The reaction Hf(CF3COO)* + CF3COOH(g) → Hf(CF3COO)2* + H* (on O) at a top Hf atom (originally bonded to 5 O) on clean a-HfO2 (in-plane supercell area: 1.19 nm2) was studied in ωB97M-V//r2SCAN+rVV10 (remark: not checked against measurements; a state may be metastable; one patch of a glass that a learned potential made), where its reaction energy of the ligand's uptake equals -2.49 eV. Within DFT (PBEsol), aluminum and gadolinium co-doped monoclinic ZrO2 (P21/c) on 3.12% and 3.12% of cation sites respectively, with 1.56% of O sites vacant for charge compensation (σ = 0, single SQS configuration, Zr30AlGdO63) (remark: not checked against measurements) is found to have an energy above the polar orthorhombic phase (Pca2_1) of -48.6 meV per formula unit.